Simulation summary

According to HSE06 (relaxed in HSE06) + transition-state theory with r2SCAN prefactors, H_i in low-density a-InGaZnO4 (ρ = 5.24 g/cm³) (168-atom model no. 6) (remark: a learned potential made the glass; the activation energy is too high, to judge by measurements) has a base-10 logarithm of the defect diffusivity in cm²/s at 100 °C in the +1 charge state of -20.9, a base-10 logarithm of the defect diffusivity in cm²/s at 200 °C in the +1 charge state of -16.8, a base-10 logarithm of the defect diffusivity in cm²/s at 300 °C in the +1 charge state of -14.1 and a base-10 logarithm of the defect diffusivity in cm²/s at 400 °C in the +1 charge state of -12.2.